An isolated Si impurity in cubic intermetallic Sr₁₁In₇ (Fm3̄m) was studied in r2SCAN (remark: it replaces In), where its solution energy E_sol at solute saturation equals 0.51 eV and its misfit volume ΔV equals -22.4 Å³ per solute atom.

Within r2SCAN, an isolated Y impurity in B20 CoSi (remark: it replaces Si) is found to have a solution energy E_sol at solute saturation of 4.41 eV and a misfit volume ΔV of 15.6 Å³ per solute atom.